Formula	Space group	Functional	Result
CaSn₃	#221	PBE	total magnetic moment per atom 0.00 μB per atom
ScBr₂O₄(ClO₂)	#5	HSE06, on the structure from LDA, of the electrons alone, at long wavelengths	refractive index from the HSE06 hybrid functional 1.634; HSE06 birefringence 0.253
Ba₂PtIrN₂	#47	r²SCAN	calculated bandgap 0.00 eV
K2ZnH4	F-43m	r2SCAN+rVV10	calculated density 2.31 g/cm3; decomposition energy ΔEd (compound minus competing phases) 157 meV per atom; cohesion energy 2.02 eV/atom
Mg₃NiPt₂Sn₃	#119	r2SCAN, from the optical spectrum	plasma frequency of the conduction electrons 6.36 eV
Ag₂BaSe₂	#164	r2SCAN+rVV10	mean atomic volume 26.2 Å³/atom
Heusler LuPd₂Sn	-	r²SCAN	electrical resistivity due to phonon scattering at 300 K in the direction of highest conductivity, calculated with r²SCAN 41.84 μΩ cm; ρ_max/ρ_min over crystal directions in r2SCAN 1; electrical resistivity due to phonon scattering at 77 K, calculated with Ziman's formula and the r2SCAN functional 9.68 μΩ cm; r2SCAN phonon-limited TCR at 300 K 0.339 % per K; Drude relaxation time at 300 K (r2SCAN) 4.9 fs; intraband plasma energy at the r2SCAN level 4.90 eV
Cu₂HgO₄	#88	Boltzmann equation in r2SCAN	κl,avg (300 K, phonon BTE, r2SCAN) 5.46 W/m-K
Zr₃Os₂Pt	#164	PBE	ΔEf -0.61 eV/atom
WC-type OsB	-	PBEsol	resistivity ρ at 300 K 7.6 μΩ cm
NaCu₃S	#129	r2SCAN+rVV10	total magnetic moment per atom 0.00 μB per atom
Rb₂SnTe₅	#140	r2SCAN+rVV10	mean atomic volume 36.5 Å³/atom
LiCa₂Al₃	#166	r2SCAN, from the optical spectrum	plasma frequency of the conduction electrons 4.91 eV
In₂Sn₂Te₅	#164	r2SCAN, for the best-conducting or the mean polarisation	lowest plasmon energy (best-conducting or mean polarization) 14.61 eV
Mg₃Pt₃Ge₂Sb	#44	r²SCAN	solar absorptivity of a planar surface 28 %; quasi-static Q_LSPR (−ε1/ε2) at 633 nm 2.38; R at 633 nm 81 %; visible light transmittance of a film 10 nm thick 64 %
Cs₂AuBi	#63	r2SCAN+rVV10	max ν_NQR(²⁰⁹Bi) 67.6 MHz